DFT results

With DFT (r2SCAN), we obtain for YScAu2Si2 (P3m1) (P = 8 GPa) a volume of 17.9 Å³ per atom. With PET-OMat-S (machine-learned potential), we obtain for In2CuSb (Amm2) a bulk modulus B of 46 GPa.